Computed values

1. Si0.5Ge0.5(100), with OH on each dimer's Si and H on its Ge, on alternate sides of the row, reaction Ru(tmm)(CO)3 → Ru(tmm)(CO)2* + CO (Ru(tmm)(CO)3 = tricarbonyl(trimethylenemethane)ruthenium), 1.22 nm² cell, gas at 10 Pa: transition-state theory on optB88-vdW//r²SCAN+rVV10 (remark: r2SCAN+rVV10 missed its lab check on sticking probabilities; one random arrangement of the alloy; with estimated vibrations) log10 of the net rate per site in s⁻¹, ignoring competing reactions (150 °C) -12.4, log10 of the net rate per site in s⁻¹, ignoring competing reactions (250 °C) -10.3, log10 of the net rate per site in s⁻¹, ignoring competing reactions (350 °C) -8.9, log10 of the net rate per site in s⁻¹, ignoring competing reactions (450 °C) -7.9
2. amorphous HfO2 surface bearing 6.7 OH groups per nm², reaction O-H* + HfCl4 → O-HfCl3* + HCl at a full inhibitor layer of butanoic acid (bound by nPrCOOH + OH* → C4H7O2* + H2O; 5.0 per nm²), 1.19 nm² supercell, gas pressure 10 Pa: transition-state theory on ωB97M-V//r²SCAN+rVV10 (remark: not checked against measurements; a lower path may exist; from a constrained structure, not a true saddle; one patch of a glass that a learned potential made; the final products' energy is unknown; with estimated vibrations) log10 of the net rate per site in s⁻¹, ignoring competing reactions (150 °C) -31.0, log10 of the net rate per site in s⁻¹, ignoring competing reactions (250 °C) -25.3, log10 of the net rate per site in s⁻¹, ignoring competing reactions (350 °C) -21.4